First-principles data

We ran transition-state theory on optB88-vdW//r²SCAN+rVV10 (no better than guessing on published processes) on the initial uptake of HfCl4 after the inhibitor acetylacetone (enol) (100 Pa; a layer with a one-molecule gap in each cell wherever it stays) on bare Cu(111) versus β-Si3N4(0001) with 6.0 OH and 6.0 NH per nm² (precursor at 10 Pa) (remark: r2SCAN+rVV10 missed its lab check on sticking probabilities; first steps on ideal surfaces, not a film's selectivity; the limits are for a further step that takes 1 s or no time; the slab has a lower form; this approach missed its lab check on selectivity; uptake on Cu(111) may be too high; uptake on hydroxylated Si3N4 may be too low) and found that its lower-bound log₁₀ uptake-rate ratio, Cu(111)/hydroxylated Si$_3$N$_4$, at 150 °C is -8.1, its lower-bound log₁₀ uptake-rate ratio, Cu(111)/hydroxylated Si$_3$N$_4$, at 250 °C is -9.6, its lower-bound log₁₀ uptake-rate ratio, Cu(111)/hydroxylated Si$_3$N$_4$, at 350 °C is -4.6, its upper bound on log₁₀(r_Cu(111)/r_Si$_3$N$_4$) for hydroxylated Si$_3$N$_4$ at 150 °C is 6.5, its upper bound on log₁₀(r_Cu(111)/r_Si$_3$N$_4$) for hydroxylated Si$_3$N$_4$ at 250 °C is 6.2 and its upper bound on log₁₀(r_Cu(111)/r_Si$_3$N$_4$) for hydroxylated Si$_3$N$_4$ at 350 °C is 6.0.